DFT results

formula, symmetry, case, functional, remark, result
SrPt2GaGe (100) surface, "P4/nmm, No. 129", 4.3 Å film, DFT (r2SCAN), doubtful, density of electronic states g(E) within roughly 0.2 eV on either side of the Fermi level 0.419 states/eV per atom
BaCaCdSb2, "Cmc21, No. 36", "Ag_Cd defect, 1 in 6", hybrid DFT (HSE06), doubtful: it includes the strain energy of another functional's geometry, ΔE_sub 0.72 eV